Calculated properties

When an ordered monolayer of the carboxylic acid C19H38O2 (R-COOH → RCOO* + H*, R = octadecyl, H* on a surface anion) on bare β-Ga2O3(010) (4.37 molecules per nm², 3 per cell) is calculated with BEEF-vdW on rev-vdW-DF2 geometries (remark: this kind of calculation missed its lab check; such changes were mostly too negative), the work function change upon coating (vacuum level shift, no band bending) is -1.01 eV.

We ran optB88-vdW on rev-vdW-DF2 geometries on an ordered monolayer of the amine C8H19N (R-NH2 → RNH2*, R = octyl) on (110) face of bare copper (Γ = 3.72 molecules nm⁻², 1/cell) (remark: this kind of calculation missed its lab check; such changes were mostly too negative; noisy by about 0.05 eV; a thicker slab binds a little more weakly) and found that its work function shift ΔΦ on coating is -2.09 eV.

We ran BEEF-vdW on rev-vdW-DF2 geometries on an ordered monolayer of the thiol C6HF5S (R-SH → RS* + ½ H2, R = pentafluorophenyl) on bare Ta(110) (4.35 molecules per nm², 2 per cell) (remark: this kind of calculation missed its lab check; such changes were mostly too negative) and found that its work function shift ΔΦ on coating is -0.09 eV.

We ran optB88-vdW on rev-vdW-DF2 geometries on an ordered monolayer of the carboxylic acid C12H25NO2 (R-COOH → RCOO* + ½ H2, R = 11-aminoundecyl) on (111) face of bare gold (Γ = 3.92 molecules nm⁻², 2/cell) (remark: this kind of calculation missed its lab check; such changes were mostly too negative; noisy by about 0.05 eV; without the herringbone reconstruction) and found that its work function shift ΔΦ on coating is -0.35 eV.